| Formula | Symmetry | System | Method | Electron-phonon resistivity at 300 K [μΩ cm] |
|---|---|---|---|---|
| AlZrZnSn | Pmmm | - | PBEsol | 20.7 |
| Ta4Mo3 | P6/mmm | - | r²SCAN | 52.3 |
| TaCuGa2 | P4/mmm | - | r²SCAN | 8.2 |
| TaNiSi | F-43m | at 10 gigapascals | PBEsol | 57.2 |